Computed values

At the DFT-PBEsol level, Zn12Si5GeO24 in P1 shows a hole eff. mass (directional harmonic avg.) of 3.078 m_e, an ω_max(Γ) of the simulation cell of 943.5 cm-1 and a ΔE_mix vs. R-3 Zn2SiO4 and R-3 Zn2GeO4 of 1.344 meV/atom.
According to PET-MAD-S 1.6 (machine-learned potential), a substitutional Se impurity at the S site (Se_{S}) (4-fold site) in Rh3S8 in R-3 (1 out of 24) has an energy of substitution of 0.2 eV.
According to DFT-r2SCAN, Rb2LiTiCl6 in P-3m1 has a largest local magnetic moment (spin contribution) of 0.860 μ_B.
According to PET-MAD-S 1.6 (machine-learned potential), Zn substituting for Ga in Ca5Ga2Al in Fmmm (1 in 8) has an energy of substitution of 0.6 eV.
At the DFT-r2SCAN level, La2Ir5Ni5 in Pmmm shows an a-axis length of 4.023 angstrom, a b-axis length of 5.271 angstrom and a c of 8.945 angstrom.
At the EV93 level, a neutral Mn antisite on the Al site (Mn_{Al}) (next to 8 Cu and 4 Zn) in MnCu4ZnAl2 in P4/mmm (simulation box of 32 atoms) shows a density of states within about 0.4 eV of the Fermi energy of 0.425 states/eV per atom, a spin polarisation in the vicinity of the Fermi level of -27.22 %, a net spin magnetic moment per cell of 16.76 μ_B and a largest local magnetic moment (spin contribution) of 3.550 μ_B.
At the DFT-r2SCAN level, the (100) facet of Rb2AgAuH6 in I4/mmm (d_slab = 11.7 Å) shows an ionisation energy of 4.7 eV.
According to DFT-PBEsol, BaPb2Sc4O9 in R-3m (remark: doubtful: the cell and its end members may not have kept one structure) has a ΔE_mix vs. R-3m Ba3Sc4O9 and R-3m Pb3Sc4O9 of -29.84 meV/atom.
According to evGW@r²SCAN, a substitutional Mg impurity at the Ca site (Mg_{Ca}) in BaCaGe in Pnma (1 out of 8) has a calculated widest DOS gap near the Fermi level E_F of 0.563 eV and a calculated electronic gap between occupied and empty levels of 0.563 eV.
According to revPBE0, a substitutional Fe impurity at the vanadium site (Fe_{V}) in VMoO5 in P4/n (1 out of 4) (remark: doubtful) has a calculated widest DOS gap near the Fermi level E_F of 2.449 eV. As measured, undoped VMoO5 (P4/n) has an optical gap of 0.9 eV (direct allowed plot, lower of two edges, photoacoustic spectroscopy).
According to rVV10, Ga2Te3Se2 in C2/m (remark: doubtful) has a hole eff. mass (directional harmonic avg.) of 0.502 m_e.
At the DFT-PBEsol level, a neutral Fe vacancy (next to 4 Co and 10 Fe) in Fe9Co2Pt in P4/mmm (24-atom cell) shows a density of states within about 0.4 eV of the Fermi energy of 0.878 states/eV per atom, a spin polarisation in the vicinity of the Fermi level of -24.57 %, a net spin magnetic moment per cell of 51.66 μ_B and a largest local magnetic moment (spin contribution) of 2.718 μ_B.
According to BEEF-vdW, the (110) facet of fluorite-type HgF2 (d_slab = 15.7 Å) has a CBM depth below vacuum of 6.4 eV.
According to PET-OMAD-S+D3(BJ) (machine-learned potential), Mg2SeIBr in C2/m has a G_H of 17.76 GPa, a Young's modulus (Voigt–Reuss–Hill average) of 44.78 GPa, an ω_max(Γ) of the simulation cell of 321.8 cm-1, a ΔE_mix vs. P-3m1 Mg2SeI2 and P-3m1 Mg2SeBr2 of 0.350 meV/atom and a ν (Hill average) of 0.261.
At the r²SCAN+rVV10 level, the (110) facet of Hf2TiNi in P4/mmm (d_slab = 8.8 Å) shows a γ_surf of 2.0 J/m².
According to DFT-HSE06, the (110) facet of ThSb in Pm-3m (d_slab = 13.5 Å) (remark: doubtful: it includes the strain energy of another functional's geometry) has a γ_surf of 0.8 J/m².
According to DFT-PBEsol, Hf2CrN3 in Immm has a volume of 11 Å³ per atom.
At the HISS level, the (11-20) facet of HfZrC in P3m1 (d_slab = 8.2 Å) shows a calculated energy band gap of 0.0 eV.
According to DFT-PBEsol, Mg4RhAu2Ag in R-3m has a density of states within about 0.4 eV of the Fermi energy of 0.329 states/eV per atom.
According to DFT-HSE06, the (10-10) surface of ZrCrGe in P-62m (5.8 Å film) has a calculated energy band gap of 0.0 eV.
According to OFR2, a neutral B interstitial defect (B_{i}) in Z phase (NbCrN) (simulation box of 24 atoms) has a density of states within about 0.4 eV of the Fermi energy of 0.395 states/eV per atom.
According to AM05, a neutral missing Ta atom (v_{Ta}) (site 1 of 2) in ordered Ta0.6Nb0.4C in Immm (vs. pure elements, 50 atoms/cell) (remark: doubtful: it includes the strain energy of another functional's geometry) has an energy of formation of 4.8 eV.
At the DFT-r2SCAN level, a substitutional Ag impurity at the Si site (Ag_{Si}) in β-Si3N4 (1 out of 18) shows an a-axis length of 7.648 angstrom, a c of 2.939 angstrom, an average distance from the impurity site to the 4 nearest atoms of 2.032 angstrom and an atomic volume change ΔΩ/Ω_0 of 2.839 %.
At the DFT-r2SCAN level, a neutral Ti vacancy in TiBiAl2O6 in R3 (40-atom cell, from the pure elements) (remark: doubtful: the run may have ended in a false, metastable or unconverged electronic or spin state) shows an energy of formation of 2.2 eV.
According to DFT-HSE06, La3Pt2Ge4 in C2/m has a density of states within about 0.4 eV of the Fermi energy of 0.391 states/eV per atom, a G_H of 47.96 GPa, a Young's modulus (Voigt–Reuss–Hill average) of 122.5 GPa and a ν (Hill average) of 0.277.
At the r²SCAN+SOC level, the (110) facet of Sc5RhGa4 in P4/mmm (d_slab = 7.0 Å) shows a density of states within about 0.2 eV of the Fermi energy of 0.927 states/eV per atom.
At the SevenNet-0 (machine-learned potential) level, a substitutional Pb impurity at the Nb site (Pb_{Nb}) (6-fold site) in Nb3Si2 in P4/mbm (1 out of 18) shows an energy of substitution of 3.6 eV.
At the DFT-PBEsol level, a substitutional Ge impurity at the Al site (Ge_{Al}) in CuZn2AlS4 in I-42m (1 out of 5) shows a net spin magnetic moment per cell of 0.926 μ_B and a largest local magnetic moment (spin contribution) of 0.153 μ_B.
At the r²SCAN+SOC level, a substitutional Cl impurity at the Se site (Cl_{Se}) (3-fold site) in Chevrel-phase SrMo6Se8 (1 out of 16) shows a density of states within about 0.4 eV of the Fermi energy of 0.358 states/eV per atom.
At the PET-OMat-S (machine-learned potential) level, a substitutional Pb impurity at the In site (Pb_{In}) (5-fold site) in BaIrPdIn2 in Cmme (1 out of 12) shows an energy of substitution of 0.3 eV.
According to DFT-PBEsol, the (001) facet of CsVSe2 in C2/c (d_slab = 10.6 Å) has a γ_surf of 0.6 J/m².
According to TM, the (10-10) surface of kotulskite (PdTe) in P63/mmc (14.4 Å film) has a density of states within about 0.2 eV of the Fermi energy of 0.483 states/eV per atom.